Calculated properties

Formula; Space group; Case; Functional; Remark; Result
Mo₅CuAl₂; P4̄m2, #115; neutral Al-on-Mo antisite defect (next to 4 Al, 2 Cu and 8 Mo), 32-atom supercell, elemental reference states; DFT (LDA); doubtful: it includes the strain energy of another functional's geometry; formation energy -0.7 eV
TiV₃; Cmcm, #63; (110) surface, slab thickness = 9.9 Å; rVV10; -; work function 3.7 eV
TiAlBrCl₅; P1, #1; -; DFT-HSE06; -; largest spin moment on one atom 0.881 μB
W₂CoNi₂Si₄; Imm2, #44; -; LAK; doubtful: it includes the strain energy of another functional's geometry; formation energy 0.1 eV per atom
Sc₄Sb₄SeS₃; I4mm, #107; -; DFT-PBEsol; -; volume 21 Å³ per atom
vacancy-ordered double perovskite cesium hexabromotellurate; -; substitutional Cl on the Br site, 1 out of 24; DFT-HSE06; -; substitution energy -0.2 eV
Ga₂TeSe₄; C2/m, #12; -; rVV10; -; volume 27 Å³ per atom
CrRu₃; P6̄m2, #187; (112̄0) surface, slab thickness = 8.0 Å; DFT-PBEsol; -; surface energy 3.4 J/m²
SnSi₉; I4̄, #82; substitutional Ga on the Sn site, 1 out of 4; DFT-HSE06; -; "theoretical widest gap near the Fermi level 1.072 eV; theoretical gap between filled and empty levels 0.000 eV"
TiIrGe; Pnma, #62; (010) surface, slab thickness = 7.9 Å; DFT-r2SCAN; -; "mean distance to the nearest neighbour 2.463 Å; distance between the film's outermost nuclei 7.013 Å; shortest distance between two atoms 2.409 Å"
U3As4; I-43d; Y substituting for U, 1 in 12; DFT-r2SCAN; -; "density of states within about 0.4 eV of the Fermi level 0.763 states/eV per atom; spin polarisation near the Fermi level 80.16 %; net spin moment of the cell 21.01 μB; largest spin moment on one atom 2.045 μB"
Ca₃Mg₄; P6₃/m, #176; neutral Ca interstitial, Mg-rich limit, 28-atom supercell; DFT-PBEsol; -; formation energy 1.2 eV
InSb₂S₄F; -; substitutional As on the Sb site (5-fold site) in a sheet, 1 out of 8; DFT-PBEsol; doubtful; ionization potential 5.9 eV
NiSe2V2O10; P-1; neutral V vacancy, 30-atom cell; DFT-r2SCAN; -; "net spin moment of the cell 3 μB; largest spin moment on one atom 1.147 μB"
La₂Ru₂CGe₂; C2/m, #12; substitutional B on the C site, 1 out of 4; DFT-r2SCAN; -; substitution energy -0.1 eV
In8TeSeS2; Cm; -; PBEsol+D3(BJ); doubtful: it includes the strain energy of another functional's geometry; formation energy -0.2 eV per atom
Pd₄Ni₂Ge₂Si; Amm2, #38; -; r²SCAN+rVV10+SOC; -; density of states within about 0.4 eV of the Fermi level 0.269 states/eV per atom
chalcopyrite copper aluminium diselenide; I4̄2d, #122; substitutional C on the Se site, 3.12% C doping; DFT-PBEsol; doubtful; "net spin moment of the cell 0.255 μB; largest spin moment on one atom 0.067 μB"
Ca₂YGa₆; -; film with its surfaces parallel to the (101̄0) planes, approximately 13 Å in thickness, {11-20}-oriented in the parent hexagonal frame, strontium in place of the outermost calcium; DFT-r2SCAN; -; density of states within about 0.2 eV of the Fermi level 0.474 states/eV per atom
HfZr3; Pmm2; neutral Zr-on-Hf antisite, 32-atom cell, Hf-rich; DFT-PBEsol; -; formation energy 0.0 eV
LaNiAgSi2; P4/nmm; neutral Ag vacancy, 30-atom cell; r²SCAN+rVV10; -; density of states within about 0.4 eV of the Fermi level 0.395 states/eV per atom
Ir7Zn; Fm-3m; neutral Zn-on-Ir antisite (next to 12 Ir), 32-atom cell; DFT-r2SCAN; -; density of states within about 0.4 eV of the Fermi level 0.743 states/eV per atom
Heusler NbCo₂Al; Fm3̄m, #225; substitutional Mg on the Co site, 25% Mg doping; DFT (LDA); -; "density of states within about 0.4 eV of the Fermi level 0.703 states/eV per atom; spin polarisation near the Fermi level -13.83 %; net spin moment of the cell 1.295 μB; largest spin moment on one atom 0.782 μB"
YScPd; P31m, #157; neutral Sc-on-Y antisite defect, 27-atom supercell, elemental reference states; DFT-HSE06; doubtful: it includes the strain energy of another functional's geometry; formation energy 0.1 eV